Computed values

compound  system  method  remark  thermodynamic threshold energy at 0 K [eV]
gas-phase dissociative ionization e⁻ + HfF4(NMe3) → HfF4⁺ + NMe3 + 2 e⁻  -  PBE0-D3(BJ)//ωB97X-D3(BJ)  not checked against measurements  15.01
the gas-phase ion-pair formation e⁻ + RhMe(CO) → Rh(CO)⁺ + CH3⁻ + e⁻  -  r2SCAN-D4//ωB97X-D3(BJ)  not checked against measurements  10.44
gas-phase dissociative ionization e⁻ + Te(NMe2)(OH) → Te(NMe2)⁺ + OH + 2 e⁻  -  ωB97M-V//ωB97X-D3(BJ)  not checked against measurements; spin-contaminated  10.23
polar dissociation of an isolated SiH2ClI molecule to SiH2I⁺ and Cl⁻ by electron impact  -  ωB97M-V//ωB97X-D3(BJ)  not checked against measurements  8.62
the gas-phase dissociative electron attachment e⁻ + IrBr(CO)2 → IrBr(CO)⁻ + CO  -  ωB97M-V//ωB97X-D3(BJ)  not checked against measurements  -0.95
the gas-phase dissociative electron attachment e⁻ + GaMe2(hfac) → GaMe2 + hfac⁻  hfac: hexafluoroacetylacetonato  PBE0-D3(BJ)//ωB97X-D3(BJ)  not checked against measurements  0.82
polar dissociation of an isolated WOF molecule to WO⁺ and F⁻ by electron impact  -  r2SCAN-D4//ωB97X-D3(BJ)  not checked against measurements  10.62
the gas-phase ion-pair formation e⁻ + NiCl2(PH3) → NiCl2⁻ + PH3⁺ + e⁻  -  ωB97M-V//ωB97X-D3(BJ)  not checked against measurements  7.65
gas-phase dissociative ionization e⁻ + HfEt(NMe2)2 → HfEt(NMe2) + NMe2⁺ + 2 e⁻  -  PBE0-D3(BJ)//ωB97X-D3(BJ)  not checked against measurements; the spin-orbit correction may lower a closed shell slightly too much; a ground state's spin is unsure; the ion is taken intact, though it has a lower isomer  12.57
gas-phase dissociative electron attachment e⁻ + AlHMeCl → AlMeCl + H⁻  -  PBE0-D3(BJ)//ωB97X-D3(BJ)  not checked against measurements  2.78
gas-phase dissociative ionization e⁻ + SnMe(CF3) → SnMe + CF3⁺ + 2 e⁻  -  CCSD(T)//ωB97X-D3(BJ)  not checked against measurements  11.54
the gas-phase dissociative ionization e⁻ + GaCl2(NMe2) → GaCl(NMe2)⁺ + Cl + 2 e⁻  -  B2GP-PLYP-D3(BJ)//ωB97X-D3(BJ)  not checked against measurements  11.51
gas-phase dissociative electron attachment e⁻ + PH2(NMe2) → PH2⁻ + NMe2  -  B2GP-PLYP-D3(BJ)//ωB97X-D3(BJ)  not checked against measurements  1.65
gas-phase dissociative electron attachment e⁻ + Te(iPr)Cl → TeCl + iPr⁻  -  B2GP-PLYP-D3(BJ)//ωB97X-D3(BJ)  not checked against measurements  2.45
polar dissociation of an isolated InO(OH) molecule to In(OH)⁺ and O⁻ by electron impact  -  B2GP-PLYP-D3(BJ)//ωB97X-D3(BJ)  not checked against measurements  10.12
ionizing collision of an electron with a free InOI molecule producing InO + I⁺ + 2e  -  PBE0-D3(BJ)//ωB97X-D3(BJ)  not checked against measurements  12.52